Calculated properties

- orthorhombic ordered Mg0.5Zn0.5O (space group Pmc21), Li-for-Mg substitution (LiMg): r2SCAN, against HSE06's band edges distance of the deepest charge transition level from the closer band edge 1.21 eV, acceptor CTL w.r.t. VBM 1.21 eV, defect capture barrier E_b (classical) 1.00 eV, acceptor-related emission peak energy 1.82 eV
- trigonal Ba3MgGe2O8 (space group P-3): r2SCAN meta-GGA magnetic moment per atom 0.00 μ_B/atom
- tetragonal Zr3SiO8 (space group I-42m), Li in an interstitial position (Li_i): r2SCAN, against HSE06's band edges donor ionisation energy (E_C − E_D) 0.75 eV, distance of the deepest charge transition level from the closer band edge 0.75 eV
- Mg7Zn3O10 (space group Pmmn): a calculation of effective masses (r2SCAN on HSE06's structure, without spin-orbit coupling) minimum directional electron effective mass 0.34 m_e, largest principal value of the conduction-band effective mass tensor 29.49 m_e, m*_DOS,e 0.56 m_e, energy separation to the next conduction band at the CBM 0.51 eV, smallest splitting between the lowest and next conduction bands near the conduction band minimum 0.46 eV, magnitude of the exchange splitting of the conduction band edge 0.00 eV
- Y6Hf7P14 (space group R-3), compare: mixture: BEEF-vdW against the same mixture relaxed again formation energy from competing phases (BEEF-vdW) 34 meV/atom
- cubic ZnWO4 (space group F-43m): HSE06 hybrid DFT formation energy -1.98 eV per atom [measured: ZnWO4 (P2/c): formation enthalpy -1235 kJ/mol (298 K)]
- tetragonal AgCd2AlS4 (space group I-42m): DD-RSH-CAM with spin-orbit coupling calculated band gap 3.12 eV
- rhombohedral Sb4Te (space group R-3m): r2SCAN+D4 volume per atom 30.6 Å³/atom
- orthorhombic Cs2HfS4 (space group Pbca): r2SCAN+rVV10 formation energy -1.56 eV per atom
- CaLu2ZrSeS5 (space group Cm): r2SCAN+rVV10 total (electronic + ionic) dielectric constant ε_0 for screening of a point charge 14.9
- TaNiPd4Au4 (space group C2/m): r2SCAN meta-GGA volume per atom 15.7 Å³/atom
- triclinic Tl2Ba5Fe5(SO4)12 (space group P-1): r2SCAN+U formation energy -1.96 eV per atom
- tetragonal Cu3FeS4 (space group I-42m): r2SCAN meta-GGA crystallographic density D_x 4.41 g/cm^3, energy relative to the most stable decomposition products 5 meV/atom, energy of cohesion 3.93 eV per atom, DOS at the Fermi level 0.47 per eV per atom [measured: Cu3FeS4 (idaite): density 4.2 g/cm³ (specific gravity)]
- CsScRu(CN)6 (space group F-43m): the study of doping limits (r2SCAN, against HSE06's band edges) n-type Fermi-level pinning position below the conduction band edge 1.20 eV
- orthorhombic Ti34N41 (space group Amm2): r2SCAN meta-GGA volume per atom 10.8 Å³/atom
- Zr2IrAl3 (space group R-3m), (10-11) surface: r2SCAN meta-GGA surface energy 1.91 J/m^2